DFT results

Compound, Space group, Method, Remark, Result
Zn3GeF8, Cm, r2SCAN, elastically unstable, stiffness coefficient c46 0.8 GPa
Ag2VO2(AsO4), P-1, r2SCAN, -, stiffness coefficient c44 15.0 GPa; stiffness coefficient c55 20.1 GPa; stiffness coefficient c66 26.3 GPa; stiffness coefficient c14 -7.7 GPa; stiffness coefficient c15 12.0 GPa; stiffness coefficient c16 -9.1 GPa
La2Au4Ga3Sn, "P-4m2, No. 115", r2SCAN, -, stiffness coefficient c11 141 GPa; stiffness coefficient c12 56.9 GPa; stiffness coefficient c13 86.0 GPa; stiffness coefficient c33 132 GPa; stiffness coefficient c44 38.6 GPa; stiffness coefficient c66 28.8 GPa
LiZnPO4, "Pna2_1, No. 33", r2SCAN, -, stiffness coefficient c44 38.4 GPa; stiffness coefficient c55 38.5 GPa; stiffness coefficient c66 23.9 GPa
LaRhN3, "Cmmm, No. 65", r2SCAN, -, stiffness coefficient c44 23.0 GPa; stiffness coefficient c55 42.2 GPa; stiffness coefficient c66 73.1 GPa
YCoC, "P4_2/mmc, No. 131", r2SCAN, -, stiffness coefficient c11 337 GPa; stiffness coefficient c12 39.7 GPa; stiffness coefficient c13 67.1 GPa; stiffness coefficient c33 217 GPa; stiffness coefficient c44 52.1 GPa; stiffness coefficient c66 37.9 GPa
Ca2NiSbO6, "P-1, No. 2", r2SCAN+U, -, stiffness coefficient c45 3.6 GPa; stiffness coefficient c46 -2.2 GPa; stiffness coefficient c56 3.0 GPa
Ga2TiO5, Cmcm, r2SCAN, -, stiffness coefficient c11 323 GPa; stiffness coefficient c12 183 GPa; stiffness coefficient c13 172 GPa; stiffness coefficient c22 303 GPa; stiffness coefficient c23 87.6 GPa; stiffness coefficient c33 252 GPa
La6CrSn2S14, "P1, No. 1", r2SCAN, -, stiffness coefficient c24 -0.9 GPa; stiffness coefficient c25 4.3 GPa; stiffness coefficient c26 -1.6 GPa; stiffness coefficient c34 0.7 GPa; stiffness coefficient c35 -0.9 GPa; stiffness coefficient c36 0.6 GPa
C4H6O6, "P-1, No. 2", r2SCAN+rVV10, -, stiffness coefficient c45 -15.4 GPa; stiffness coefficient c46 -9.0 GPa; stiffness coefficient c56 16.1 GPa
IrCuSn2, "P-3m1, No. 164", r2SCAN, -, stiffness coefficient c11 153 GPa; stiffness coefficient c12 100 GPa; stiffness coefficient c13 78.6 GPa; stiffness coefficient c33 226 GPa; stiffness coefficient c44 53.5 GPa; stiffness coefficient c14 3.9 GPa
Ba3GaAlGe2, "Imm2, No. 44", r2SCAN, -, stiffness coefficient c44 21.6 GPa; stiffness coefficient c55 13.8 GPa; stiffness coefficient c66 33.4 GPa
Y6BiSb2Te3, "C2/m, No. 12", r2SCAN+rVV10, -, stiffness coefficient c44 69.9 GPa; stiffness coefficient c55 30.6 GPa; stiffness coefficient c66 26.5 GPa; stiffness coefficient c15 19.8 GPa; stiffness coefficient c25 -10.0 GPa; stiffness coefficient c35 -7.7 GPa
Na2Mg(SO3)2·2H2O, "P-1, No. 2", r2SCAN+rVV10, -, stiffness coefficient c44 17.9 GPa; stiffness coefficient c55 8.4 GPa; stiffness coefficient c66 34.0 GPa; stiffness coefficient c14 -4.3 GPa; stiffness coefficient c15 2.5 GPa; stiffness coefficient c16 -5.2 GPa
La3Mg7Ga4, "C2/m, No. 12", r2SCAN, -, stiffness coefficient c11 112 GPa; stiffness coefficient c12 24.8 GPa; stiffness coefficient c13 16.6 GPa; stiffness coefficient c22 101 GPa; stiffness coefficient c23 43.9 GPa; stiffness coefficient c33 81.2 GPa
La6Mg5Bi, "Cmmm, No. 65", r2SCAN, -, stiffness coefficient c44 31.8 GPa; stiffness coefficient c55 35.0 GPa; stiffness coefficient c66 9.5 GPa